Simulation summary

formula, space group, system, theory, result
Rb2PdBrCl2I, Amm2, -, PET-MAD-S 1.6+D3(BJ) (machine-learned potential), "VRH shear modulus G 8.74 GPa; Hill Young's modulus EH 21.55 GPa; highest Γ-point phonon frequency of the simulation cell 313.8 cm-1; energy of mixing ΔE_mix (reference states: Rb2PdCl3I and Rb2PdBr3I, both in space group Amm2) -4.702 meV/atom; Voigt-Reuss-Hill Poisson ratio ν_VRH 0.233; polycrystalline longitudinal sound velocity 2.555 km/s"
Y2Nb2C3, C2/m, "(110) surface, 9.7 Å film", MACE-MPA-0 (machine-learned potential), surface energy per unit area 1.8 J m-2
CuSiAsS, R3m, "(11-20) surface, 3.8 Å film", HSE06+BSE, Eb (lowest direct exciton) 0.722 eV; lowest optically allowed excitonic transition energy 1.289 eV
KScSe2, -, "(11-20)-oriented film, slab thickness of about 14 Å, indexed in the ordered cell, K atoms nearest the surface replaced with Cs", GGA-PBEsol, valence band maximum below the vacuum level 3.6 eV